First-principles data

Crystal, Symmetry, System, Method, Result, measured
In3U, "Pm-3m, #221", -, rVV10, DOS within ~0.4 eV of E_F 1.050 states/eV per atom; largest single-site spin moment (m_max) 2.369 μB, "ordered moment 1 μB (AuCu3 type, for U, neutron diffraction or Mössbauer)"
Co2LaSiP, "I4mm, #107", "neutral interstitial O atom (O_i), 25-atom cell, from the pure elements", PBEsol, formation enthalpy -1.55 eV, -